Calculated properties

Calculations on Fe15Ir (Pm-3m) with r2SCAN yield a net spin moment of 2.56 Bohr magnetons per atom. With r²SCAN+rVV10, we obtain for Sc$_{2}$TeSe$_{2}$ (Immm) a V/N of 26.7 Å³ per atom. With HSEsol, we obtain for Sc$_{16}$Ge$_{7}$SbSe$_{32}$ (P$\bar{4}$3m) a V/N of 25.2 Å³ per atom. With r²SCAN+rVV10, we obtain for NiSe (P4$_{2}$/m) (remark: with most of the surface rearranged) a crystal elongation from the Wulff construction of 1.07, a flatness of the crystal's equilibrium form of 1, an area fraction of the dominant facet family in the Wulff shape of 32 %, a surface energy weighted by Wulff facet area fractions of 0.79 J/m2, a formation energy of a 5 nm nanoparticle of -0.131 eV per atom and a sphericity of the equilibrium crystal shape of 0.95.